First-principles data

According to HSE06, a defect pair of an O dopant on a N site and a Hf dopant on an Al site in wurtzite AlN (charge +1, spin 1/2, about C1 symmetry, nucleus: Al with 4 N at 1.88 to 1.90 Å, 5.28 Å from the atom with the most spin) (remark: the isotropic part lacks core polarization) has a ²⁷Al isotropic hyperfine coupling constant of 27.5 MHz and an axial part b of the aluminum-27 hyperfine interaction (A∥ = A_iso + 2b) of 1.47 MHz.
According to PBEsol on HSE06 geometries, a vanadium dopant on a Zr site in monoclinic ZrO2 [P21/c] (charge +2, spin 1/2, about C1 symmetry, nucleus: Zr with 7 O at 2.01 to 2.32 Å, 2.15 Å from the atom with the most spin) (remark: hardly checked against measurements for such a metal; a lower, rearranged state exists; the isotropic part lacks core polarization) has a ⁹¹Zr dipolar hyperfine term T (A∥ = a_iso + 2T) of 0.41 MHz.
According to RPBE//rev-vdW-DF2, the reaction SiH3CH3* → SiH2CH3* + H* on Si-terminated tetragonal WSi2(112) precovered with 8.0 Cl per nm² (1.24 nm² cell) (remark: the surface itself rearranges; the layer rearranges into a higher form than its reference, and a lower one may exist; the layer rearranges into a lower form than its reference; the layer has a lower arrangement that the search missed; counts from the reactant's rearranged layer; the top may be too high, as its layer is in a higher form than the reactant's; may include a further rebuilding of the surface) has a reverse activation energy relative to the separately adsorbed products of 1.68 eV.
At the BEEF-vdW on rescaled rev-vdW-DF2 geometries level, S ingress at the Si-terminated (021) face of ZrSi2 (axes c < a < b, 1.6 S atoms/nm², from its most stable site up to 2.58 Å deep to that 2.58 to 5.16 Å deep) (remark: not checked against measurements; metastable, as a structure with a displaced host atom lies over 1 eV lower; a lower route may have been missed; the saddle leads to a state with a displaced host atom; not the effective barrier, as the route passes a lower minimum that would trap the atom) shows a saddle-point energy relative to the initial site, ZPE not included of 1.85 eV.
At the GGA-PBEsol level, the tetragonal (P42/nmc) phase of ZrO2 doped with Ho on 18.8% of cation sites, with 4.69% of the O sites vacant for charge compensation (0 GPa, Zr26Ho6O61 quasirandom supercell, single configuration) (remark: not checked against measurements; the tetragonal cell is distorted, and is tetragonal only on average; nearer to cubic than to tetragonal) shows a one third of the trace of the optical dielectric tensor of 5.32.
According to HSE06, an O vacancy with added F near the interface of Al-doped HfO2/SiO2 on Si(001) (0.5 Å into the amorphous SiO2 from interface 2, the first interface of SiO2 with HfO2) (remark: one site in one model; shallow levels aren't counted; the passivant doesn't stay bonded at the defect; includes a wider rearrangement of the stack) has a q(EF = E_VBM), Si of 1 e and a stable charge state at the Si CBM of -1 e.
According to rev-vdW-DF2, the surface reaction CF3CHO_ads → CF3CO_ads + H_ads on single-crystal Rh(100) (remark: this method missed its lab check) has a transition-state energy relative to the adsorbed reactant of 0.10 eV and an apparent activation barrier, referenced to the gas-phase reactant of -1.42 eV.
According to ωB97M-V/C-PCM//B3LYP-D4 with no outer waters and a literature proton hydration energy, the aqueous half-reaction [Cu(NH3)4(H2O)]³⁺ + H2O + e⁻ ⇌ [Cu(NH3)4(H2O)2]²⁺ (remark: the same calculation in ωB97M-V/SMD missed its lab check) has a standard redox potential (vs. SHE) of 2.96 V.
According to ωB97M-V/SMD//B3LYP-D4, the Si-Si cleavage reaction between F⁻(aq) and the Si(SiH3)(OH)2-SiH3 cluster model of silicon (with 1 more explicit water and 1 M etchant, adduct-forming associative path) (remark: this method missed its lab check; the change with temperature is unreliable; with so few waters the barrier may be far off) has a largest free energy barrier at 80 °C measured from the reactants or any preceding minimum of 15.9 kJ/mol and a log10 of the reaction rate per bond in 1/s from the Eyring equation at 80 °C with 1 M etchant of 10.5.
According to r2SCAN+rVV10, a short-circuited capacitor of tetragonal P4mm KNbO3(001) with Co-terminated CoAl(001) electrodes (16 cation planes thick, ending in NbO2 below and KO above, CsCl-type CoAl strained to fit the film, abrupt single-domain model, polarized toward the top interface, at the interface that the polarization points toward) (remark: not checked against measurements) has an areal density of contacts between oxygen in the film and cobalt in the electrode of 6.3 per nm², a shortest distance from a film oxygen atom to an electrode cobalt atom of 1.94 Å, a mean contact distance d(O_film–Co_electrode) of 1.94 Å, an areal density of contacts between potassium in the film and cobalt in the electrode of 31.7 per nm², a shortest distance from a film potassium atom to an electrode cobalt atom of 2.39 Å and a mean contact distance d(K_film–Co_electrode) of 3.30 Å.
According to optB88-vdW//rev-vdW-DF2, CH2C(CH)N* on Co/Si-terminated CoSi2(110) (remark: the same calculation in rev-vdW-DF2 missed its lab check) has a formation energy w.r.t. CH4(g) + NH3(g) + H2(g) of 2.52 eV.
At the B3LYP-D4/C-PCM level, the third transition state in the aqueous cleavage of the Si-O bond of Si(OH)3-OAl(OH)3⁻ (a cluster model of a silicate of Al) by OH⁻ (3 further explicit waters, etchant at 1 mol/L, associative path; at this point: Si-O breaks) (remark: continuum solvation is poor at so high a charge) shows an abs(ν_imag) of 167 cm^-1.
According to GGA-PBEsol, diffusion of the interstitial O in bulk B20 CoSi (remark: the same calculation in r2SCAN missed its lab check; not relaxed in its magnetic state) has a migration energy barrier of 0.97 eV.
According to optB88-vdW on rev-vdW-DF2 geometries, an ordered monolayer of the carboxylic acid C7H5F9O2 (R-COOH → RCOO* + ½ H2, R = 1H,1H,2H,2H-perfluorohexyl) on clean (110) facet of RuAl (areal density 2.66 nm⁻², 1-molecule supercell) (remark: not checked against measurements; r2SCAN+rVV10's magnetism here may be an artefact; noisy by about 0.05 eV) has a bare-substrate work function of 4.91 eV.
According to r²SCAN, V_O + H near the interface of amorphous Al2O3 on beta-Ga2O3(-201) (z = 3.1 Å into amorphous Al2O3, with z = 0 at interface 1) (remark: one site in one model; a lower structure may be missing; the passivant doesn't stay bonded at the defect; includes a wider rearrangement of the stack; its depth differs with its charge; not checked against measurements) has a binding energy (positive if bound) relative to a free H atom (Fermi level at the VBM of β-Ga2O3) of 4.47 eV and a binding energy (positive if bound) relative to a free H atom (Fermi level at mid-gap of β-Ga2O3) of 2.96 eV.
According to HSE06, Sn on Ga's site next to a vacancy of Ga in β-Ga2O3 [C2/m] (charge 0, spin 1, on the Ga site with 4 O at a mean 1.84 Å and the Ga site with 4 O at a mean 1.84 Å, about C2h symmetry, nucleus: Sn with 6 O at 2.03 to 2.06 Å, part of the defect, 3.68 Å from the atom with the most spin) has an atomic spin population (Voronoi partitioning) of -0.001 electrons.
At the HSE06 on r2SCAN geometries level, a Ga atom (bonded to 4 O at 1.81 to 1.89 Å) (the lower in coupling of 2 such) in amorphous indium-gallium oxide (1:5 In:Ga) (undefected host, quenched structure no. 4) (remark: such values missed their lab check; a learned potential made the glass) shows a ⁷¹Ga quadrupolar coupling constant C_Q of 18.4 MHz.
According to r²SCAN, Mo2C [Pbcn] (ζ-Fe2N type, a < c < b, (010)[100] shear, other stresses relaxed) (remark: past the first instability in r2SCAN) has a stiffness of the softest long-wavelength acoustic mode at a shear strain of 17.5% of -914.3 GPa and a stiffness of the softest long-wavelength acoustic mode at a shear strain of 21% of -32.9 GPa.
According to ωB97X-D3(BJ), the reactant complex of the gas-phase reaction Mo(cyclo[CH2CHCHCHCHCHCH])(CO)2 + Si(OH)(OSiH3)3 → MoH(OSi(OSiH3)3)(cyclo[CH2CHCHCHCHCHCH])(CO)2 (singlet; second reactant: a molecular model of a lone silanol; surface modeled: silica) has a S − S(separated reactants) at 298 K and 1 bar of -225.9 J/(mol K), a Mo···Si separation in the additional bonding contact between the reactants of 2.48 Å, a MBO(Mo–Si) for the additional bond between reactants 1 and 2 of 0.71, a Mo···H separation in the additional bonding contact between the reactants of 1.74 Å, a MBO(Mo–H) for the additional bond between reactants 1 and 2 of 0.54 and a C···Si separation in the additional bonding contact between the reactants of 2.64 Å.
According to GGA-PBEsol, Al diffusing along the Rh(111)/TiN(111) CSL interface (Ti termination) (surface cell ratio 16:13, misorientation 13.9°, ε1 = -0.4% and ε2 = -0.4% in TiN) (remark: the same calculation in r2SCAN missed its lab check; an idealized interface; metastable, as the host can rebuild around the defect) has a migration energy of the substitutional aluminum–rhodium vacancy complex along [-101] of 1.90 eV and a migration energy of the substitutional aluminum–rhodium vacancy complex along [1-21] of 1.90 eV.
According to r2SCAN ΔSCF on r2SCAN+rVV10 geometries, a surface O atom (bonded to Ga, and to Hf of the adsorbate; accepting an H bond from N; 0.1 Å below the adsorbate-free surface's top heavy atom) beside reacted Hf(NMe2)4 (split into C6H18HfN3 (on O) and C2H7N (with H from the slab, with no bond to the surface)) on GaN(10-10), with one OH on each top Ga and one H on each top N (coverage 1.01 per nm²) (remark: its lab check passed, but had no case like this; other products may be lower) has an EB(O 1s) (adsorbate-free surface E_vac = 0, calibrated to one experimental line) of 534.14 eV.
According to HSE06 on r2SCAN geometries, an O atom (bonded to 3 In and 1 Zn at 1.94 to 2.33 Å) in In-Ga-Zn oxide (amorphous, 3:1:1 metal atomic ratio) (undefected host, quenched structure no. 8) (remark: such values missed their lab check; a learned potential made the glass) has an electric quadrupole coupling constant C_Q of the O-17 nucleus of 3.86 MHz.
At the harmonic transition-state theory on RPBE//rev-vdW-DF2 level, the reaction SiI2OH* → SiIOH* + I* on Si-terminated Mo5Si3(110) shows a log10 of the forward rate constant in s⁻¹ at 200 °C of 8.9, a log10 of the forward rate constant in s⁻¹ at 300 °C of 9.5, a log10 of the forward rate constant in s⁻¹ at 400 °C of 9.9 and a log₁₀(k_−1/s⁻¹), reverse step, per site with θ = 1 for each reacting adsorbate, T = 300 °C of 1.0.
According to HISS, an Ir dopant on a Ge site in tetragonal GeO2 (overall spin moment 2 μB when the defect charge is +1, 1 μB when it is 0) (remark: such values missed their lab check) has a vertical luminescence energy for conduction-band electron capture, initial defect charge +1 of 2.43 eV, a vertical optical ionization energy, electron to the conduction band, initial charge state 0 of 4.02 eV, a classical (Franck-Condon) emission energy for radiative hole capture at charge 0 of 1.01 eV and an optical ionization energy (vertical) for hole detrapping from charge +1 of 2.61 eV.